DFT results

Compound  System  Functional  Remark  Result
amorphous MoO3 with an OH density of 4.1 nm⁻², as a model of native Mo oxide  trichloro(cyclopentadienyl)hafnium adsorbed, in-plane cell area 1.46 nm²  r2SCAN+rVV10  not checked against measurements; one patch of a glass that a learned potential made  molecular adsorption energy (negative if bound) -1.13 eV
polar orthorhombic Hf0.5Zr0.5O2 (space group 29) with a cation-site Ti fraction of 12.5%  zero stress, single Hf14Zr14Ti4O64 SQS, single domain, axis 1 ∥ long axis, axis 3 ∥ P (fluorite reference)  r2SCAN+rVV10  functionals disagree widely  clamped-ion piezoelectric constant e33 0.66 C/m²; internal-strain part of the piezoelectric constant e33 -2.89 C/m²
H⁺ fragment ion production via e⁻ + C2H5Cl → CH2ClCH2 + H⁺ + 2e⁻ in the gas phase  parent molecule: chloroethane  PBE0-D3(BJ)//ωB97X-D3(BJ)  -  thermochemical threshold energy at 0 K 17.78 eV
gaseous GaMe2(OH2)  name: aquadimethylgallium  binary-encounter-Bethe (BEB) theory on Hartree-Fock orbitals with an ωB97M-V threshold  not checked against measurements  total electron-impact ionization cross section at 8 eV 0.411 Å²; total electron-impact ionization cross section at 10 eV 0.881 Å²; total electron-impact ionization cross section at 12 eV 1.48 Å²; total electron-impact ionization cross section at 15 eV 2.55 Å²; total electron-impact ionization cross section at 20 eV 5.10 Å²; total electron-impact ionization cross section at 30 eV 8.61 Å²